Simulation summary

We ran r2SCAN+D3(BJ) on C16H10HgN4S4 in C2 (-0.8% biaxial strain in the (001) plane) (remark: doubtful) and found that its electron band mass is 0.69 m₀.